Simulation summary

Task: estimate the ωB97M-V/SMD//B3LYP-D4 with no outer waters result for aqueous [Ru(C2O4)(OH)(H2O)3]⁻ (octahedral, singlet, ligand bound by 2 carboxyl O; ligand, in any protonation state: oxalate).
Answer: Wiberg bond order from Ru to the ligand's carboxyl O 0.35, Wiberg bond order from Ru to hydroxide 0.44, lowest Wiberg bond order from Ru to water 0.22 and highest Wiberg bond order from Ru to water 0.25